First-principles data

Sr2Pd4P3Sb (P-4m2) by r2SCAN => electronic DOS in a window of about ±0.4 eV centered on the Fermi energy 0.466 states/eV per atom
Ag8Au3 (#12) by r²SCAN-L (remark: doubtful: it includes the strain energy of another functional's geometry) => ΔHf -0.05 eV/atom
Al9Fe2Ba (#191), point defect Al_Fe^{×}, 24-atom cell by r²SCAN-L => electronic DOS in a window of about ±0.4 eV centered on the Fermi energy 0.309 states/eV per atom
RuWO5 (Pmma), (100) surface, 3.8 Å film by r2SCAN => specific surface energy 0.73 J m-2